compound; space group; functional; result
Y₃MgRh₄; R-3m, #166; phonons alone in r2SCAN, at 300 K; "electron mean free path λ at 300 K (r2SCAN, with any SOC correction) 28.1 nm; ρph(300 K) 5.82 μΩ-cm"
ReAl; P4/nmm, #129; the Boltzmann equation for a metal (on r2SCAN's electron-phonon coupling, with PBEsol's spin-orbit correction); "electron mean free path λ at 300 K (r2SCAN, with any SOC correction) 12.3 nm; ρph(300 K) 42.18 μΩ-cm; line resistivity at 8 nm linewidth and 300 K (square cross-section, r2SCAN with any spin-orbit coupling correction) 90.4 μΩ-cm; electron Drude lifetime τD at T = 300 K from r2SCAN, with spin–orbit correction if any 30.7 fs; resistivity anisotropy ρ_max/ρ_min (r2SCAN, with any spin-orbit correction) 1.11; ρph(300 K) along the best-conducting direction (r2SCAN, SOC-corrected where applicable) 40.84 μΩ-cm"
Ti₄MoSe₄; I4/m, #87; phonons alone in r2SCAN, at 300 K; "electron mean free path λ at 300 K (r2SCAN, with any SOC correction) 4.2 nm; ρph(300 K) 66.80 μΩ-cm"
Sr2PdIn3; Cm; phonons alone in r2SCAN, at 300 K; "electron mean free path λ at 300 K (r2SCAN, with any SOC correction) 12.4 nm; phonon-limited electrical resistivity at 300 K (r2SCAN, including any spin-orbit correction) 30.18 μΩ-cm"
Nb5Ir; Cmmm; the Boltzmann equation for a metal (on r2SCAN's electron-phonon coupling, with PBEsol's spin-orbit correction); "electron mean free path λ at 300 K (r2SCAN, with any SOC correction) 11.0 nm; phonon-limited electrical resistivity at 300 K (r2SCAN, including any spin-orbit correction) 10.81 μΩ-cm; line resistivity at 8 nm linewidth and 300 K (square cross-section, r2SCAN with any spin-orbit coupling correction) 16.3 μΩ-cm; electron Drude lifetime τD at T = 300 K from r2SCAN, with spin–orbit correction if any 15.1 fs; ρ_max/ρ_min over crystal directions 2.05; intrinsic (phonon-limited) resistivity along the easy transport direction at 300 K 8.30 μΩ-cm"
HfTi₃N₄; Cmmm, #65; the Boltzmann equation for a metal (on r2SCAN's electron-phonon coupling, with PBEsol's spin-orbit correction); "electron mean free path λ at 300 K (r2SCAN, with any SOC correction) 3.2 nm; phonon-limited electrical resistivity at 300 K (r2SCAN, including any spin-orbit correction) 23.17 μΩ-cm; line resistivity at 8 nm linewidth and 300 K (square cross-section, r2SCAN with any spin-orbit coupling correction) 27.3 μΩ-cm; Drude transport lifetime τtr at T = 300 K 4.39 fs; resistivity anisotropy ρ_max/ρ_min (r2SCAN, with any spin-orbit correction) 1.11; ρph(300 K) along the best-conducting direction (r2SCAN, SOC-corrected where applicable) 22.32 μΩ-cm"
Hf₂O; Pnnm, #58; the Boltzmann equation for a metal (on r2SCAN's electron-phonon coupling, with PBEsol's spin-orbit correction); "electron mean free path λ at 300 K (r2SCAN, with any SOC correction) 10.2 nm; ρph(300 K) 29.05 μΩ-cm; line resistivity at 8 nm linewidth and 300 K (square cross-section, r2SCAN with any spin-orbit coupling correction) 43.9 μΩ-cm; electron Drude lifetime τD at T = 300 K from r2SCAN, with spin–orbit correction if any 19.1 fs; resistivity anisotropy ρ_max/ρ_min (r2SCAN, with any spin-orbit correction) 1.94; ρph(300 K) along the best-conducting direction (r2SCAN, SOC-corrected where applicable) 23.53 μΩ-cm"
Ti₅Sn₂C₃; R-3m, #166; the Boltzmann equation for a metal (on r2SCAN's electron-phonon coupling, with PBEsol's spin-orbit correction); "electron mean free path λ at 300 K (r2SCAN, with any SOC correction) 11.4 nm; ρph(300 K) 15.21 μΩ-cm; line resistivity at 8 nm linewidth and 300 K (square cross-section, r2SCAN with any spin-orbit coupling correction) 23.3 μΩ-cm; electron Drude lifetime τD at T = 300 K from r2SCAN, with spin–orbit correction if any 19.7 fs; resistivity anisotropy ρ_max/ρ_min (r2SCAN, with any spin-orbit correction) 3.81; ρph(300 K) along the best-conducting direction (r2SCAN, SOC-corrected where applicable) 11.47 μΩ-cm"